Simulation summary

| formula | symmetry | case | method | remark | result |
|---|---|---|---|---|---|
| ruthenium aluminide | No. 221 | copper diffusion by exchange with a vacancy, substituting for Ru, as a complex with a vacant Ru site | r²SCAN | not checked against measurements; an upper bound; activation energies built on it missed their lab check | migration barrier (in all three dimensions) 2.36 eV; top of the highest hop in which the guest moves (above the lowest guest-vacancy pair) 1.85 eV |
| ZrSiO4 | I41/amd | Cu migration by the interstitial mechanism, path: the lowest for long-range travel along one line, charge +1 | r²SCAN | not checked against measurements | migration barrier 0.04 eV; migration volume (positive if pressure raises the barrier) 0.3 Å³; slope of the migration barrier with tensile biaxial strain in the (001) plane -12 meV/%; slope of the migration barrier with tensile strain under uniaxial stress along [100] (minimum over orientations) -7 meV/%; slope of the migration barrier with tensile strain under uniaxial stress along [100] (maximum over orientations) -4 meV/% |